crystal  space group  system  functional  remark  result
Ru$_{2}$Cr  C2/m, no. 12  -  DFT-PBEsol  -  lattice constant a 9.553 Å; lattice constant b 2.654 Å; lattice constant c 6.213 Å; density 11.06 g/cm³; mean distance to the nearest neighbour 2.558 Å; β of the conventional cell 104.3 °
PtRh$_{3}$  P6$_{3}$/mmc, no. 194  -  DFT-HSE06  -  calculated band gap 0.0 eV
Co$_{2}$LuGe$_{2}$  I4/mmm, no. 139  (100) surface, 3.9 Å film  HISS  -  density of states within about 0.2 eV of the Fermi level 0.505 states/eV per atom
Rh$_{6}$CaGe$_{3}$Sb  P-6m2, no. 187  -  r²SCAN+rVV10+SOC  -  density of states within about 0.4 eV of the Fermi level 0.381 states/eV per atom
AlGa$_{2}$P$_{3}$  Pm, no. 6  neutral vacancy on the Al sublattice (VAl) (site 1 of 2), 24-atom cell  mBEEF  doubtful: the moment doesn't fit the electron count, so bands are partly filled on this k-mesh  net spin moment of the cell 1.486 μB; largest spin moment on one atom 0.203 μB
HgCd$_{2}$Mg$_{3}$Te$_{6}$  Cm, no. 8  neutral Mg-on-Cd antisite defect (MgCd) (site 2 of 2), 36-atom cell, from the pure elements  N12  -  formation energy -0.5 eV
Ni$_{3}$Co$_{4}$  P6$_{3}$/m, no. 176  (0001) surface, 7.9 Å film  HSEsol  -  magnetic moment 1.5 μB per atom
Y2Ni4CuP3  P-4m2  neutral Y-on-Cu antisite, 40-atom cell, from the pure elements  DFT-r2SCAN  -  formation energy 1.3 eV